GGA-PBEsol gives Ta4Mn6NiAu (space group P-3m1) a ΔE_f of -0.21 eV per atom.

GGA-PBEsol predicts that In4PAsSb2 (space group Amm2) has a ΔE_f of -0.10 eV per atom.

r²SCAN predicts that La2Ir4InGa3 (space group P-4m2) has a density of electronic states g(E) within roughly 0.4 eV on either side of the Fermi level of 0.449 states/eV per atom.

MACE-MPA-0 (machine-learned potential) gives a neutral missing vanadium atom in V3CoGaSe8 (space group R3m) (26-atom cell, from the pure elements) a defect formation energy of 2.83 eV.

BEEF-vdW predicts that Ga replacing In in Sr2Cu3InGe4 (space group P-4m2) (1 in 4) (remark: doubtful: it includes the strain energy of another functional's geometry) has a ΔE_sub of -0.27 eV.

GGA-PBEsol gives HfZr2NbZn8 (space group Cm) a density of electronic states g(E) within roughly 0.4 eV on either side of the Fermi level of 0.894 states/eV per atom.

HSE12s gives the (100) surface of InAl2NP2 (space group Imm2) (5.6 Å film) a conduction band minimum below the vacuum level of 4.26 eV.

r²SCAN predicts that KLiTlSb (space group R3m) has a m_e* of 0.29 m0.

N12 gives BaCaMnCoO5 (space group I4/mmm) (remark: doubtful: it includes the strain energy of another functional's geometry) a ΔE_f of -1.95 eV per atom.

AM05 gives Zr replacing Ni (8-fold site) in Ti3Ni4 (space group R-3) (6.25% Zr) a density of electronic states g(E) within roughly 0.4 eV on either side of the Fermi level of 0.994 states/eV per atom.

MS1 gives the (110) surface of MgCN2 (space group I-42d) (15.8 Å film) (remark: doubtful: it includes the strain energy of another functional's geometry) a surface energy γ of 0.40 J m⁻².

r²SCAN predicts that Lu4Zr3TiO14 (space group R-3m) has a m_e* of 0.69 m0.

r²SCAN gives a neutral missing Sn atom (next to 2 Ge, 1 Si and 1 Sn) in Sn3SiGe4 (space group Amm2) (32-atom cell, from the pure elements) (remark: doubtful: a label or description may not fit the structure that was computed) a defect formation energy of 2.03 eV.

HSE predicts that Au replacing Pd (site 2 of 4) in Sr4Pd5Zn3 (space group P-6m2) (1 in 15) has a density of electronic states g(E) within roughly 0.4 eV on either side of the Fermi level of 0.342 states/eV per atom.

GGA-PBEsol gives Rh replacing Ta in tantalum pentoxide (space group Pmmn) (25% Rh) (remark: doubtful) a total magnetization of the cell of 0.111 μ_B and a max. atomic spin moment m_s of 0.089 μ_B.

GGA-PBEsol gives the (110) surface of VPt4Pd2 (space group C2/m) (10.5 Å film) an E_vac − E_F of 5.19 eV.